Calculated properties

Crystal & Symmetry & Method & Exfoliation energy [meV/Å²] & Exfoliation energy [meV/atom] & Layer ionisation energy [eV] \\
\hline
monoclinic BiS$_2$ & P2$_1$, monoclinic & r2SCAN+rVV10 & 43.0 & 203 & 4.86 \\